First-principles data

Formula	Space group	System	Method	Remark	Result	expt.
W3Mo2	-	(100) film, about 13 Å thick ({211} on the underlying cubic axes), with Nb for the outermost W	PBE	-	mean distance to the nearest neighbour 2.699 Å; height between the outermost atoms 11.49 Å; distance from a replaced site to the nearest atom of the rest of the film 2.647 Å	-
SrMg2	P63/mmc	neutral Sr vacancy, 36-atom cell	LDA	-	mean outward shift of the defect site's first shell of neighbours -0.008 Å; largest shift of a host atom 0.219 Å	-
MoSSe	P3m1	sheet, 4 layers	rev-vdW-DF2	doubtful	ionization energy 6.03 eV	-
beta-tritin tetranitride(0001) surface	P6$_3$/m, hexagonal	thickness t = 6.9 Å	PBEsol	-	electron affinity 5.06 eV	-
wurtzite aluminum monophosphide	P6$_3$mc, hexagonal	-	AM05	doubtful: it includes the strain energy of another functional's geometry	energy of formation -0.53 eV/atom	AlP (F-43m): formation enthalpy = -166.5 kJ/mol (single crystal, 298 K)
ordered In$_{0.6}$Al$_{0.4}$P	R3m, rhombohedral	-	PBE	-	mean electron mass 0.10 m_e	-
ordered MoS$_{0.25}$Te$_{1.75}$	Pm, monoclinic	two-dimensional (2D) nanosheet, 2-layer slab	vdW-DF-cx	-	calculated band gap 0.00 eV	-
In$_6$Ga$_2$Se$_6$TeS	-	two-dimensional (2D) nanosheet	r2SCAN	-	energy of formation -0.63 eV/atom	-
TaVC$_2$	R$\bar{3}$m, rhombohedral	-	BLYP	-	density of states within about 0.2 eV of the Fermi level 0.422 states/eV per atom; mean Fermi velocity 4.772 10⁵ m/s	-
TaNbCN	P3m1, trigonal	-	LDA	-	density of states within about 0.4 eV of the Fermi level 0.504 states/eV per atom	-
ZrSSe	C2/m, monoclinic	neutral native Zr interstitial (Zr$_{\mathrm{i}}$), 36-atom host supercell, chemical potentials taken from the elemental phases	LDA	doubtful: it includes the strain energy of another functional's geometry	defect formation energy -2.39 eV	-
Mg4Zn2S3Te3	Cm	-	PET-OMAD-S (machine-learned potential)	-	shear modulus (Hill average) 15.74 GPa; Young's modulus (Hill average) 42.48 GPa; highest zone-centre vibration of the computed cell 343.5 cm⁻¹; energy of mixing from Mg2STe and Zn2STe in the P3m1 structure 7.355 meV/atom; Poisson's ratio (Hill average) 0.349; longitudinal speed of sound in a polycrystal 4.259 km/s	-